Computed values

According to PBEsol, I incorporated on the Se sublattice (next to 1 Hg and 3 Mg) in HgMgSe2 (No. 31) (1-in-16 replacement) has a ΔE_sub of 0.6 eV.

At the r2SCAN+D3(BJ) level, a free-standing 2D crystal of AuF2 (No. 64) (layer count 4) shows a vacuum work function of 6.3 eV.

According to r2SCAN, Hf incorporated on the Sr sublattice (site 1 of 2) in Sr3SbO6 (No. 148) (1-in-12 replacement) has an electronic density of states near the Fermi level (within about 0.4 eV) of 0.580 states/eV per atom.

According to PBEsol+DMFT, Sb incorporated on the Bi sublattice in Bi2Ti2Sr2OF2 (No. 69) (1-in-8 replacement) has a largest long-lived d-shell local moment in the paramagnetic state of 0.310 μB and a largest instantaneous d-electron local moment of 1.526 μB.